Simulation summary

Task: estimate the r2SCAN result for the Σ11 (113)[1-10] symmetric tilt grain boundary in fcc Ir (tensile loading along the GB normal, 0 K, lateral cell constrained, 22 sites, minimum in-plane width 2.7 Å, GBs 13 Å apart, E_cut = 450 eV, strain referred to the clean bicrystal length) (remark: less sure, as a step didn't converge; a rearranged structure's, as it gave way in part first, so it may depend much on the loading steps).
Answer: distance between the Ir-Ir neighbours that the load stretches most (at the highest stress) 5.13 Å, radius of the largest void, to the nearest nucleus (at the highest stress) 2.6 Å and largest lateral slip between neighbouring atoms (at the highest stress) 2.2 Å